ordered Ba₀.₂₅Sr₀.₅Ca₀.₂₅Zr₀.₅Ti₀.₅O₃ in R3m by r2SCAN+rVV10 (remark: doubtful: it includes the strain energy of another functional's geometry) -> formation energy -3.58 eV per atom
PtWTiSi₃ in Amm2 by PBEsol -> density 9.920 g/cm³, mean distance to the nearest neighbour 2.526 Å, lattice constant a 3.262 Å, lattice constant b 4.075 Å, lattice constant c 12.87 Å, mean distance from the W site to its 14 nearest neighbours 2.831 Å
MoNiAg2Al6 in Amm2, -2% uniaxial strain along [100] by HSE06 -> volume 14.9 Å³ per atom
Mo₈W₂Ta in C2/m by HSE06 -> formation energy -0.06 eV per atom
ordered Ba₀.₇₅Sr₀.₂₅Mg in P4/mmm by SevenNet-l3i5 (machine-learned potential) -> bulk modulus 16 GPa
AgCo₄Ti₅ in P4/mmm, +0.5% uniaxial strain along [110] by PBEsol -> theoretical band gap 0.00 eV
Ga₆Hg₂CdHf₃ in C2/m, at 9 GPa by PBEsol -> theoretical band gap 0.00 eV
CO2-III in Cmce by RS-DDH -> theoretical band gap 11.61 eV
SnBrCl in Cmmm by rev-vdW-DF2 -> volume 35.1 Å³ per atom
ordered Cd₀.₂₅Hg₀.₇₅S₀.₆₂₅Se₀.₃₇₅ in P3m1, on the lattice of Mg2Hg6S5Se3 by r2SCAN -> theoretical band gap 0.00 eV
Cu₄Pt₅Mo in P4/mmm by HSE06 -> volume 13.9 Å³ per atom
InMgAg₂Sr₁₂ in Cmmm by HSE06 -> theoretical band gap 0.00 eV
TaTiSi in P-62m, on the lattice of TaMoSi by r2SCAN -> theoretical band gap 0.00 eV
Ni₂VSi in P2₁/m, at 5 GPa by PET-OMAD-S (machine-learned potential) -> volume 11.1 Å³ per atom
Ag2InF5 in Cmcm, -0.5% biaxial strain in the (010) plane by HSE06 -> theoretical smallest direct gap 3.058 eV
Cu₄Nb in I4/m by r2SCAN -> theoretical band gap 0.00 eV
CoIr₄Hf₅ in P4/mmm by PBEsol (remark: not the ground state) -> density 16.99 g/cm³, mean distance to the nearest neighbour 2.792 Å, lattice constant a 3.300 Å, lattice constant c 15.44 Å, mean distance from the Ir site to its first shell of neighbours 2.920 Å
ordered Mg₀.₅Cd₀.₂₅Zn₀.₂₅O in Pm by HSE06@PBE -> theoretical band gap 2.97 eV
GeBi₂Se₄ in R-3m, +0.8% biaxial strain in the (0001) plane by PBEsol -> density of states within about 0.2 eV of the Fermi level 0.431 states/eV per atom, energy relative to the unstrained cell 0.572 meV/atom, mean in-plane stress, positive in tension 0.400 GPa
Mo₂Ca₂NO₅ in P4/mmm by r2SCAN+rVV10 -> volume 12.0 Å³ per atom
In₂Ni₃AgZr₂ in P-4m2 by r2SCAN -> lattice constant a 4.487 Å, lattice constant c 6.509 Å, density 8.817 g/cm³, mean distance to the nearest neighbour 2.735 Å, shortest distance from Ni to its first shell of neighbours 2.697 Å, longest distance from Ni to its first shell of neighbours 3.255 Å
ordered GaTe₀.₂₅S₀.₇₅ in Pm by r2SCAN+D3(BJ) -> volume 23.9 Å³ per atom
Al₃B₂P₃As₂ in R3m by r2SCAN -> theoretical band gap 0.84 eV
CoTa₄Nb₅ in P4/mmm by r2SCAN -> density of states within about 0.2 eV of the Fermi level 1.155 states/eV per atom
Mn₂LaGeSi in I4mm, spins alternating (100) planes by mBEEF -> density of states within about 0.4 eV of the Fermi level 0.479 states/eV per atom, largest spin moment on one atom 3.451 μB
C₂H₆Cd in P2₁/c, at 0.5 GPa by r2SCAN+D3(BJ) -> theoretical smallest direct gap 4.216 eV
ZnV₃N₂ in P6₃/mmc by HSE06 -> density of states within about 0.4 eV of the Fermi level 0.381 states/eV per atom
Mo₂ZrSe₈ in P-3m1 by rVV10 -> lowest optical phonon at the zone centre (negative if imaginary) -30.53 cm⁻¹
Bi₄LiSb₃O₁₄ in C2/c by r2SCAN -> mean distance from the Sb site to its 6 nearest neighbours 1.992 Å
Ni₃Co₃V₂ in Pmmm by PET-OMat-S (machine-learned potential) -> volume 11.0 Å³ per atom
L10 NiPt in P4/mmm, -1.2% biaxial strain in the (100) plane by PBEsol -> lattice constant c 3.534 Å, density 16.62 g/cm³, mean distance to the nearest neighbour 2.590 Å, shortest distance from Ni to its first shell of neighbours 2.590 Å, longest distance from Ni to its first shell of neighbours 2.710 Å, strain normal to the (100) plane 1.161 %
LN-type SnZnO₃ by PBEsol -> electron effective mass 0.19 electron masses